A freestanding 1.84-nm-thick (111)-oriented thin film of cubic Co1 Si2 (space group Fm$\bar{3}$m, cubic) (18 atomic planes, both surfaces ending in Si 0.77 Å above the adjacent Co plane as cut) was studied in DFT (r2SCAN) (remark: not checked against measurements), where its excess energy over the bulk crystal (0 K) equals 0.145 eV/atom and its excess energy per nominal surface area (0 K) equals 1.71 J/m².

Within optB88-vdW//r2SCAN+rVV10, the reaction [C6H5N]H* + SiH2(NEt2)2 → [C6H5N]SiH2(NEt2)* + HNEt2 (SiH2(NEt2)2 = bis(diethylamino)silane) at a full inhibitor layer of aniline (bound by aniline → C6H6N* + ½ H2; 2.6 per nm²) on clean (110) surface of molybdenum (lateral cell area: 1.54 nm²) (remark: not checked against measurements) is found to have a reaction energy (from the separated reactants to the adsorbed products) of -0.41 eV and a reaction energy (from the separated reactants to the separated products) of 0.00 eV.

the gas-phase dissociation TaCl5(PMe3)⁺ → TaCl5 + PMe3⁺ was studied in ωB97M-V//ωB97X-D3(BJ) (remark: not checked against measurements), where its dissociation energy at 0 K equals 0.35 eV.

Within LAK on r2SCAN geometries, an O atom (bonded to 1 Ga and 2 Zn at 1.80 to 1.97 Å) in a-InGaZnO$_{4}$ (cooling rate 270 K/ps) (quenched, defect-free, sample ID 3) (remark: such values missed their lab check; a learned potential made the glass) is found to have a quadrupole coupling C_Q of ¹⁷O of 3.64 MHz.

Within r2SCAN+rVV10, methoxo(methyl)bis(methylcyclopentadienyl)hafnium adsorbed on a full inhibitor layer of (dimethylamino)trimethylsilane (bound by SiMe3(NMe2) → SiC5H14N* + ½ H2; 2.0 per nm²) on clean (110) surface of tungsten (lateral cell area: 1.48 nm²) is found to have a shortest distance from the molecule's C to an inhibitor's H of 2.53 Å, a height of the precursor's Hf above the undisturbed layer's top heavy atom of 3.0 Å and a net Bader charge of the adsorbed molecule of 0.00 e.

A C atom (in C12H15Hf; bonded to 3 C and Hf; one of 2 alike) of the adsorbed product of the step O-Hf(MeCp)2(OMe)* → O-HfH(MeCp)2* + H2C=O (earlier: Hf(MeCp)2Me(OMe) binds at O-H and loses Me as CH4) on (101)-oriented α-cristobalite SiO$_{2}$ with a single-silanol surface concentration of 4.9 × 10¹⁴ cm⁻² (adsorption density 0.61 nm⁻²) was studied in PBEsol ΔSCF on r2SCAN+rVV10 geometries (remark: its lab check passed, but had no case like this; the product may have lower forms), where its core-level C 1s binding energy (from the vacuum level of the adsorbate-free surface, calibrated to one measured line) equals 290.63 eV.

Within r2SCAN-D4/SMD//B3LYP-D4, Si-O bond breaking by H2O, with assistance from H$_{3}$PO$_{4}$, in the water-solvated Si(OSiH$_{3}$)$_{3}$-OSiH$_{3}$ cluster model of SiO$_{2}$ (1 M etchant, +3 explicit H2O, direct reaction, no adduct formed) (remark: this method missed its lab check; the change with temperature is unreliable) is found to have a log10 of the Eyring rate per bond in s⁻¹ (80 °C, 1 mol/L of etchant) of -1.4 and a log10 of the Eyring rate per bond in s⁻¹ (160 °C, 1 mol/L of etchant) of -1.0.

Nb$_\text{C}$ in 3C-SiC (1×10²⁰ cm⁻³ defects in the +3 charge state, Nb displaced on relaxation into an interstitial–vacancy-like pair, without phonon–carrier scattering) was studied in PBEsol (partly with r2SCAN force constants) + T-matrix and Boltzmann transport (remark: the same calculation in r2SCAN missed its lab check on dopants that give free carriers; the defect's scattering is probably a little low; may not be converged in the phonon mesh), where its lattice thermal conductivity at 300 K (with only the defect's force-constant change) equals 176 W/(m K).

A C atom (bonded to 3 H and C; 4.0 Å above the adsorbate-free surface's top heavy atom) of intact adsorbed iPrOH on bare NiAl(110) (coverage 1.08 per nm²) was studied in r2SCAN on r2SCAN+rVV10 geometries, where its Bader charge of C (ground state) equals -0.01 e.

Ga-substituted Al$_{0.83}$Sc$_{0.17}$N in the zinc blende structure, with a Ga cation site fraction of 50% (0 GPa, Ga$_{24}$Al$_{16}$Sc$_{8}$N$_{48}$ quasirandom supercell, single configuration) was studied in DFT (r2SCAN) (remark: not checked against measurements), where its energy relative to the wurtzite phase equals 47.1 meV per formula unit.

Within ωB97X-D3(BJ), the reactant complex of the gas-phase reaction Mo(cyclo[CH2CHCHCHCHCHCH])(CO)2 + HOSiH2OSiH2OH → MoH(cyclo[CH2CHCHCHCHCHCH])(OSiH2OSiH2OH)(CO)2 (singlet; second reactant: a molecular model of a pair of neighbouring silanols; surface modeled: silica) is found to have an entropy at 298 K and 1 bar relative to the separated reactants of -200.1 J/(mol K), a Mo-Si distance (additional bond between the two reactants) of 2.49 Å, a Mo-Si Mayer bond order (additional bond between the two reactants) of 0.71, a Mo-H distance (additional bond between the two reactants) of 1.71 Å, a Mo-H Mayer bond order (additional bond between the two reactants) of 0.57 and a total Hirshfeld charge on the first reactant's atoms of 0.24 e.

CHCHCH* → CHCHC* + H* on Rh(211) was studied in optB88-vdW//rev-vdW-DF2 (remark: the same calculation in rev-vdW-DF2 missed its lab check), where its activation barrier from the adsorbed reactant equals 0.29 eV.

Sb on Ga's site in beta-Ga2O3 (space group C2/m) (in its lowest form at each charge) was studied in hybrid DFT (HSE06) (remark: not checked against measurements), where its change in formation energy at a hydrostatic volume change of -1.5% (charge +2, Fermi level at the valence band top) equals 95 meV, its change in formation energy at a hydrostatic volume change of +1.5% (charge +2, Fermi level at the valence band top) equals -96 meV, its change in formation energy at -2% biaxial strain in the (001) plane (charge +2, Fermi level at the valence band top) equals 145 meV, its change in formation energy at +2% biaxial strain in the (001) plane (charge +2, Fermi level at the valence band top) equals 34 meV, its change in formation energy at -1% strain under uniaxial stress along [100] (charge +2, Fermi level at the valence band top) equals -4 meV and its change in formation energy at +1% strain under uniaxial stress along [100] (charge +2, Fermi level at the valence band top) equals 6 meV.

RuO$_{2}$ on the (0001) surface of ruthenium precovered with 3.9 oxygen atoms per nm² (simulation cell of 1.02 nm² in the surface plane) was studied in RPBE//rev-vdW-DF2 (remark: the same calculation in rev-vdW-DF2 missed its lab check on clean surfaces; the layer rearranges into a higher form than its reference, and a lower one may exist), where its adsorption energy (negative if bound) equals -2.99 eV and its change in adsorption energy from the clean surface (positive if weaker) equals 0.55 eV.

Within DFT (r2SCAN), yttrium-doped wurtzite Al$_{0.67}$Sc$_{0.33}$N (8.33% of cation sites) ((0001) thin film under +1% biaxial strain, one quasirandom Al$_{28}$Sc$_{16}$Y$_{4}$N$_{48}$ supercell) (remark: the same calculation in r2SCAN+rVV10 missed its lab check) is found to have an optical permittivity perpendicular to c of 5.20 and an optical permittivity along c of 5.42.

Within ωB97X-D3(BJ), the transition state of the gas-phase ligand exchange Cu(iPr-amd) + SiH2Cl2 → CuCl + SiH2ClN(C(CH3)(NCH(CH3)2))(CH(CH3)2) (singlet path; iPr-amd: N,N'-diisopropylacetamidinate) is found to have a Si-N distance (forming bond) of 2.60 Å and a Si-N Mayer bond order (forming bond) of 0.22.

an isolated pair of neutral Cu and Sb atoms (lowest electronic state found, relative to the separate atoms) was studied in scalar-relativistic CCSD(T) (remark: not checked against measurements), where its interaction energy (1.3 Å apart) equals 39.23 eV, its interaction energy (1.4 Å apart) equals 24.38 eV, its interaction energy (1.5 Å apart) equals 14.89 eV, its interaction energy (1.6 Å apart) equals 8.743 eV, its interaction energy (1.8 Å apart) equals 2.130 eV and its interaction energy (2 Å apart) equals -0.602 eV.

An In atom (neighbours O at 2.09, 2.10, 2.12, 2.16 and 2.20 Å; nearest metal Zn at 3.01 Å; 4.8 Å from the defect) at an O vacancy (charge +1; the missing O was bonded to 2 Ga and 1 Zn; nearest metals Ga at 1.6 Å, Ga at 1.9 Å, Zn at 2.1 Å, Zn at 3.0 Å and In at 3.2 Å) in amorphous In-Ga-Zn oxide (In:Ga:Zn = 2:1:2) was studied in LAK on r2SCAN geometries (remark: not checked against measurements; a learned potential made the glass; the isotropic part lacks core polarization; this form is never the stable one in HSE06), where its isotropic ¹¹⁵In hyperfine coupling equals 50.8 MHz, its principal ¹¹⁵In hyperfine value (smallest in size) equals 47.5 MHz, its principal ¹¹⁵In hyperfine value (middle in size) equals 48.0 MHz and its principal ¹¹⁵In hyperfine value (largest in size) equals 56.8 MHz.

An O atom (bonded to 3 Ga; 2.94 Å from the defect) at interstitial H (charge +1; as a hydroxyl; nearest metals Ga at 2.4 Å, Zn at 2.4 Å, Ga at 2.6 Å, Ga at 3.1 Å and Ga at 3.2 Å) in amorphous GaZnO_x (Ga/Zn = 5/1) was studied in LAK on r2SCAN geometries (remark: such values missed their lab check; a learned potential made the glass), where its quadrupole coupling C_Q of ¹⁷O equals 5.20 MHz.

Within DFT (r2SCAN), an In atom (neighbours O at 2.08, 2.13, 2.19 and 2.22 Å; H at 1.80 Å; nearest metal Zn at 3.04 Å; 1.8 Å from the defect) at an O vacancy holding one H (charge +1; as H on metal; the missing O was bonded to 2 In, 1 Ga and 1 Zn; nearest metals In at 2.1 Å, Ga at 2.1 Å, In at 2.2 Å, Zn at 2.4 Å and Zn at 3.4 Å) in amorphous In-Ga-Zn-O (In:Ga:Zn = 4:1:1) (remark: such values missed their lab check, which had only other elements; a learned potential made the glass) is found to have a quadrupole coupling C_Q of ¹¹⁵In of 364 MHz and a field-gradient asymmetry η of 0.62.

Within rev-vdW-DF2//r2SCAN+rVV10, the removal of one surface atom as AlCl3(g) on initially clean (10$\bar{1}$0) surface of AlN after 1.1 N per nm² have each been replaced by 3 Cl (lateral cell area of 0.93 nm²) (remark: not checked against measurements; an upper bound) is found to have a removal energy (at the easiest site found, with any ligands taken from the surface) of 6.83 eV.

CH$_{3}$OH adsorbed on the Ni(111) surface was studied in r2SCAN+rVV10//rev-vdW-DF2 (remark: the same calculation in rev-vdW-DF2 missed its lab check), where its adsorption energy (negative if bound) equals -0.75 eV and its formation energy (against CH4(g), H2O(g) and H2(g)) equals 0.53 eV.

Within r2SCAN+rVV10, the reaction N-H* + MoO2Cl2 → N-MoO2Cl* + HCl at a full inhibitor layer of butyltrihydroxysilane (bound by Si(nBu)(OH)3 + NH2* → SiC4H11O3* + NH3; 3.4 per nm²) on amorphous Si3N4 with 4.3 NH2 and 4.3 NH per nm² (1.16 nm² cell) (remark: not checked against measurements; an unconfirmed saddle; its edge-sharing tetrahedra may be unusually reactive; one patch of a glass that a learned potential made; the slab has a lower form) is found to have a transition-state energy (relative to the separated reactants) of 1.64 eV and an activation barrier (from the adsorbed state) of 2.24 eV.

Within PBE0-D3(BJ), the gas-phase reaction InH2(iPr) → InH3 + propene (remark: not checked against measurements) is found to have a reaction enthalpy at 298 K of 89.9 kJ/mol and a reaction entropy at 298 K and 1 bar of 137 J/(mol K).